Calculated properties

CaZrBi2 [R-3m], -1.2% uniaxial strain along [1-100]
functional: PET-OMat-S (machine-learned potential)
atomic volume: 30.3 Å³/atom